First-principles data

crystal; system; functional; remark; result
isolated system of one neutral germanium atom and one neutral indium atom; lowest electronic state found, the interaction energy over the bare nuclei's repulsion; scalar-relativistic r²SCAN; not checked against measurements; screening function of the repulsive pair potential at 2.4 Å -0.000231
isolated system of one neutral krypton atom and one neutral osmium atom; lowest electronic state found, the interaction energy over the bare nuclei's repulsion; scalar-relativistic r²SCAN; not checked against measurements; "screening function of the repulsive pair potential at 0.35 Å 0.0827; screening function of the repulsive pair potential at 0.4 Å 0.0649; screening function of the repulsive pair potential at 0.45 Å 0.0515; screening function of the repulsive pair potential at 0.5 Å 0.0408; screening function of the repulsive pair potential at 0.6 Å 0.0257; screening function of the repulsive pair potential at 0.7 Å 0.0170"
isolated system of one neutral manganese atom and one neutral osmium atom; lowest electronic state found, the interaction energy over the bare nuclei's repulsion; scalar-relativistic r²SCAN; "not checked against measurements; lacks spin-orbit coupling, which matters here"; "screening function of the repulsive pair potential at 1.6 Å 0.000128; screening function of the repulsive pair potential at 1.8 Å -3.67e-05; screening function of the repulsive pair potential at 2 Å -0.000119"
an isolated pair of neutral H and Rh atoms; lowest electronic state found, the interaction energy over the bare nuclei's repulsion; scalar-relativistic r²SCAN; not checked against measurements; "screening function of the repulsive pair potential at 1.2 Å -0.00253; screening function of the repulsive pair potential at 1.3 Å -0.00473"
isolated system of one neutral lithium atom and one neutral germanium atom; lowest electronic state found, the interaction energy over the bare nuclei's repulsion; scalar-relativistic r²SCAN; not checked against measurements; "screening function of the repulsive pair potential at 0.07 Å 0.589; screening function of the repulsive pair potential at 0.1 Å 0.492; screening function of the repulsive pair potential at 0.125 Å 0.429; screening function of the repulsive pair potential at 0.15 Å 0.374; screening function of the repulsive pair potential at 0.2 Å 0.285; screening function of the repulsive pair potential at 0.25 Å 0.219"
isolated system of one neutral cesium atom and one neutral lanthanum atom; lowest electronic state found, the interaction energy over the bare nuclei's repulsion; scalar-relativistic r²SCAN; "not checked against measurements; r2SCAN's free La atom has a configuration that isn't the lowest in CCSD(T)"; screening function of the repulsive pair potential at 3.25 Å -3.57e-05
an isolated pair of neutral Si and Nb atoms; lowest electronic state found, the interaction energy over the bare nuclei's repulsion; scalar-relativistic r²SCAN; not checked against measurements; "screening function of the repulsive pair potential at 0.5 Å 0.0677; screening function of the repulsive pair potential at 0.6 Å 0.0457; screening function of the repulsive pair potential at 0.7 Å 0.0327; screening function of the repulsive pair potential at 0.8 Å 0.0243; screening function of the repulsive pair potential at 0.9 Å 0.0180; screening function of the repulsive pair potential at 1 Å 0.0130"
isolated system of one neutral titanium atom and one neutral silver atom; lowest electronic state found, the interaction energy over the bare nuclei's repulsion; scalar-relativistic r²SCAN; not checked against measurements; "screening function of the repulsive pair potential at 0.25 Å 0.178; screening function of the repulsive pair potential at 0.3 Å 0.140; screening function of the repulsive pair potential at 0.35 Å 0.110; screening function of the repulsive pair potential at 0.4 Å 0.0877; screening function of the repulsive pair potential at 0.45 Å 0.0711; screening function of the repulsive pair potential at 0.5 Å 0.0585"
isolated system of one neutral nitrogen atom and one neutral lead atom; lowest electronic state found, the interaction energy over the bare nuclei's repulsion; scalar-relativistic r²SCAN; not checked against measurements; "screening function of the repulsive pair potential at 0.5 Å 0.0560; screening function of the repulsive pair potential at 0.6 Å 0.0377; screening function of the repulsive pair potential at 0.7 Å 0.0257"
isolated system of one neutral indium atom and one neutral hafnium atom; lowest electronic state found, the interaction energy over the bare nuclei's repulsion; scalar-relativistic r²SCAN; "not checked against measurements; lacks spin-orbit coupling, which matters here"; "screening function of the repulsive pair potential at 1.1 Å 0.00365; screening function of the repulsive pair potential at 1.2 Å 0.00262; screening function of the repulsive pair potential at 1.3 Å 0.00189; screening function of the repulsive pair potential at 1.4 Å 0.00136; screening function of the repulsive pair potential at 1.5 Å 0.000983; screening function of the repulsive pair potential at 1.6 Å 0.000704"
isolated system of one neutral antimony atom and one neutral rhenium atom; lowest electronic state found, the interaction energy over the bare nuclei's repulsion; scalar-relativistic r²SCAN; not checked against measurements; "screening function of the repulsive pair potential at 0.4 Å 0.0606; screening function of the repulsive pair potential at 0.45 Å 0.0472; screening function of the repulsive pair potential at 0.5 Å 0.0374; screening function of the repulsive pair potential at 0.6 Å 0.0246; screening function of the repulsive pair potential at 0.7 Å 0.0164; screening function of the repulsive pair potential at 0.8 Å 0.0111"
isolated system of one neutral technetium atom and one neutral barium atom; lowest electronic state found, the interaction energy over the bare nuclei's repulsion; scalar-relativistic r²SCAN; not checked against measurements; "screening function of the repulsive pair potential at 0.8 Å 0.0151; screening function of the repulsive pair potential at 0.9 Å 0.0108; screening function of the repulsive pair potential at 1 Å 0.00767"
an isolated pair of neutral Zn and As atoms; lowest electronic state found, the interaction energy over the bare nuclei's repulsion; scalar-relativistic r²SCAN; not checked against measurements; "screening function of the repulsive pair potential at 2 Å 4.84e-05; screening function of the repulsive pair potential at 2.2 Å -3.28e-05; screening function of the repulsive pair potential at 2.4 Å -7.91e-05"
isolated system of one neutral molybdenum atom and one neutral bismuth atom; lowest electronic state found, the interaction energy over the bare nuclei's repulsion; scalar-relativistic r²SCAN; "not checked against measurements; lacks spin-orbit coupling, which matters here"; "screening function of the repulsive pair potential at 1.2 Å 0.00321; screening function of the repulsive pair potential at 1.3 Å 0.00236; screening function of the repulsive pair potential at 1.4 Å 0.00173; screening function of the repulsive pair potential at 1.5 Å 0.00126; screening function of the repulsive pair potential at 1.6 Å 0.000896; screening function of the repulsive pair potential at 1.8 Å 0.000402"
isolated system of one neutral helium atom and one neutral lead atom; lowest electronic state found, the interaction energy over the bare nuclei's repulsion; scalar-relativistic r²SCAN; "not checked against measurements; lacks spin-orbit coupling, which matters here"; "screening function of the repulsive pair potential at 1.2 Å 0.00615; screening function of the repulsive pair potential at 1.3 Å 0.00443; screening function of the repulsive pair potential at 1.4 Å 0.00318; screening function of the repulsive pair potential at 1.5 Å 0.00228; screening function of the repulsive pair potential at 1.6 Å 0.00163; screening function of the repulsive pair potential at 1.8 Å 0.000816"
isolated system of one neutral sodium atom and one neutral cadmium atom; lowest electronic state found, the interaction energy over the bare nuclei's repulsion; scalar-relativistic r²SCAN; not checked against measurements; "screening function of the repulsive pair potential at 0.2 Å 0.253; screening function of the repulsive pair potential at 0.25 Å 0.195; screening function of the repulsive pair potential at 0.3 Å 0.154; screening function of the repulsive pair potential at 0.35 Å 0.125; screening function of the repulsive pair potential at 0.4 Å 0.102; screening function of the repulsive pair potential at 0.45 Å 0.0834"
isolated system of one neutral nickel atom and one neutral rubidium atom; lowest electronic state found, the interaction energy over the bare nuclei's repulsion; scalar-relativistic r²SCAN; not checked against measurements; "screening function of the repulsive pair potential at 0.25 Å 0.177; screening function of the repulsive pair potential at 0.3 Å 0.139; screening function of the repulsive pair potential at 0.35 Å 0.108; screening function of the repulsive pair potential at 0.4 Å 0.0851; screening function of the repulsive pair potential at 0.45 Å 0.0688; screening function of the repulsive pair potential at 0.5 Å 0.0558"
isolated system of one neutral manganese atom and one neutral lead atom; lowest electronic state found, the interaction energy over the bare nuclei's repulsion; scalar-relativistic r²SCAN; "not checked against measurements; lacks spin-orbit coupling, which matters here"; "screening function of the repulsive pair potential at 1 Å 0.00648; screening function of the repulsive pair potential at 1.1 Å 0.00470; screening function of the repulsive pair potential at 1.2 Å 0.00343; screening function of the repulsive pair potential at 1.3 Å 0.00247; screening function of the repulsive pair potential at 1.4 Å 0.00175; screening function of the repulsive pair potential at 1.5 Å 0.00123"
isolated system of one neutral sulfur atom and one neutral tin atom; lowest electronic state found, the interaction energy over the bare nuclei's repulsion; scalar-relativistic r²SCAN; not checked against measurements; "screening function of the repulsive pair potential at 1.2 Å 0.00564; screening function of the repulsive pair potential at 1.3 Å 0.00396; screening function of the repulsive pair potential at 1.4 Å 0.00263; screening function of the repulsive pair potential at 1.5 Å 0.00160; screening function of the repulsive pair potential at 1.6 Å 0.000798; screening function of the repulsive pair potential at 1.8 Å -0.000242"
isolated system of one neutral nitrogen atom and one neutral barium atom; lowest electronic state found, the interaction energy over the bare nuclei's repulsion; scalar-relativistic r²SCAN; not checked against measurements; "screening function of the repulsive pair potential at 0.5 Å 0.0694; screening function of the repulsive pair potential at 0.6 Å 0.0475; screening function of the repulsive pair potential at 0.7 Å 0.0337; screening function of the repulsive pair potential at 0.8 Å 0.0242; screening function of the repulsive pair potential at 0.9 Å 0.0170; screening function of the repulsive pair potential at 1 Å 0.0114"
isolated system of one neutral arsenic atom and one neutral zirconium atom; lowest electronic state found, the interaction energy over the bare nuclei's repulsion; scalar-relativistic r²SCAN; "not checked against measurements; r2SCAN's free Zr atom has a configuration that isn't the lowest in CCSD(T)"; "screening function of the repulsive pair potential at 1 Å 0.00839; screening function of the repulsive pair potential at 1.1 Å 0.00603; screening function of the repulsive pair potential at 1.2 Å 0.00429; screening function of the repulsive pair potential at 1.3 Å 0.00303; screening function of the repulsive pair potential at 1.4 Å 0.00212; screening function of the repulsive pair potential at 1.5 Å 0.00141"
isolated system of one neutral nitrogen atom and one neutral palladium atom; lowest electronic state found, the interaction energy over the bare nuclei's repulsion; scalar-relativistic r²SCAN; not checked against measurements; screening function of the repulsive pair potential at 1.6 Å -0.000733
isolated system of one neutral sodium atom and one neutral manganese atom; lowest electronic state found, the interaction energy over the bare nuclei's repulsion; scalar-relativistic r²SCAN; not checked against measurements; "screening function of the repulsive pair potential at 1.6 Å 0.00218; screening function of the repulsive pair potential at 1.8 Å 0.00130; screening function of the repulsive pair potential at 2 Å 0.000768; screening function of the repulsive pair potential at 2.2 Å 0.000432; screening function of the repulsive pair potential at 2.4 Å 0.000230; screening function of the repulsive pair potential at 2.6 Å 2.67e-05"
an isolated pair of neutral N and Ga atoms; lowest electronic state found, the interaction energy over the bare nuclei's repulsion; scalar-relativistic r²SCAN; not checked against measurements; "screening function of the repulsive pair potential at 0.4 Å 0.110; screening function of the repulsive pair potential at 0.45 Å 0.0868; screening function of the repulsive pair potential at 0.5 Å 0.0689; screening function of the repulsive pair potential at 0.6 Å 0.0448; screening function of the repulsive pair potential at 0.7 Å 0.0302; screening function of the repulsive pair potential at 0.8 Å 0.0207"
an isolated pair of neutral Br and Mo atoms; lowest electronic state found, the interaction energy over the bare nuclei's repulsion; scalar-relativistic r²SCAN; not checked against measurements; "screening function of the repulsive pair potential at 0.7 Å 0.0232; screening function of the repulsive pair potential at 0.8 Å 0.0165; screening function of the repulsive pair potential at 0.9 Å 0.0120; screening function of the repulsive pair potential at 1 Å 0.00862; screening function of the repulsive pair potential at 1.1 Å 0.00616; screening function of the repulsive pair potential at 1.2 Å 0.00439"
isolated system of one neutral carbon atom and one neutral argon atom; lowest electronic state found, the interaction energy over the bare nuclei's repulsion; scalar-relativistic r²SCAN; not checked against measurements; "screening function of the repulsive pair potential at 1.4 Å 0.00351; screening function of the repulsive pair potential at 1.5 Å 0.00244; screening function of the repulsive pair potential at 1.6 Å 0.00169; screening function of the repulsive pair potential at 1.8 Å 0.000765; screening function of the repulsive pair potential at 2 Å 0.000268; screening function of the repulsive pair potential at 2.2 Å 2.5e-05"
isolated system of one neutral vanadium atom and one neutral bromine atom; lowest electronic state found, the interaction energy over the bare nuclei's repulsion; scalar-relativistic r²SCAN; "not checked against measurements; r2SCAN's free V atom has a configuration that isn't the lowest in CCSD(T)"; "screening function of the repulsive pair potential at 0.9 Å 0.0144; screening function of the repulsive pair potential at 1 Å 0.0101; screening function of the repulsive pair potential at 1.1 Å 0.00711; screening function of the repulsive pair potential at 1.2 Å 0.00505; screening function of the repulsive pair potential at 1.3 Å 0.00349; screening function of the repulsive pair potential at 1.4 Å 0.00234"
isolated system of one neutral hydrogen atom and one neutral vanadium atom; lowest electronic state found, the interaction energy over the bare nuclei's repulsion; scalar-relativistic r²SCAN; not checked against measurements; "screening function of the repulsive pair potential at 0.05 Å 0.707; screening function of the repulsive pair potential at 0.07 Å 0.630; screening function of the repulsive pair potential at 0.1 Å 0.536; screening function of the repulsive pair potential at 0.125 Å 0.475; screening function of the repulsive pair potential at 0.15 Å 0.425; screening function of the repulsive pair potential at 0.2 Å 0.349"
an isolated pair of neutral Pt and Bi atoms; lowest electronic state found, the interaction energy over the bare nuclei's repulsion; scalar-relativistic r²SCAN; not checked against measurements; "screening function of the repulsive pair potential at 1 Å 0.00427; screening function of the repulsive pair potential at 1.1 Å 0.00301"
isolated system of one neutral lithium atom and one neutral palladium atom; lowest electronic state found, the interaction energy over the bare nuclei's repulsion; scalar-relativistic r²SCAN; not checked against measurements; "screening function of the repulsive pair potential at 0.8 Å 0.0249; screening function of the repulsive pair potential at 0.9 Å 0.0170; screening function of the repulsive pair potential at 1 Å 0.0114; screening function of the repulsive pair potential at 1.1 Å 0.00749; screening function of the repulsive pair potential at 1.2 Å 0.00482; screening function of the repulsive pair potential at 1.3 Å 0.00298"
isolated system of one neutral neon atom and one neutral iron atom; lowest electronic state found, the interaction energy over the bare nuclei's repulsion; scalar-relativistic r²SCAN; not checked against measurements; "screening function of the repulsive pair potential at 1 Å 0.0117; screening function of the repulsive pair potential at 1.1 Å 0.00807; screening function of the repulsive pair potential at 1.2 Å 0.00554; screening function of the repulsive pair potential at 1.3 Å 0.00375; screening function of the repulsive pair potential at 1.4 Å 0.00247; screening function of the repulsive pair potential at 1.5 Å 0.00164"
isolated system of one neutral rubidium atom and one neutral strontium atom; lowest electronic state found, the interaction energy over the bare nuclei's repulsion; scalar-relativistic r²SCAN; not checked against measurements; "screening function of the repulsive pair potential at 1.3 Å 0.00456; screening function of the repulsive pair potential at 1.4 Å 0.00351; screening function of the repulsive pair potential at 1.5 Å 0.00272; screening function of the repulsive pair potential at 1.6 Å 0.00211; screening function of the repulsive pair potential at 1.8 Å 0.00130; screening function of the repulsive pair potential at 2 Å 0.000823"